Simulation summary

H2O2 adsorbed on hydroxylated anatase TiO2(001), with 4.7 terminal OH per nm², coverage 0.78 per nm², intact | r2SCAN+rVV10 (remark: the real surface's reconstruction is left out) | energy cost of deforming the surface to its adsorbed geometry: 0.30 eV | molecular deformation energy on adsorption: 0.03 eV | interaction energy between the distorted adsorbate and distorted surface: -1.10 eV | adsorption energy contribution from nonlocal vdW correlation: -0.18 eV | ΔE_ZPE on adsorption: 0.08 eV | highest harmonic vibrational frequency of the adsorbate: 3702 cm-1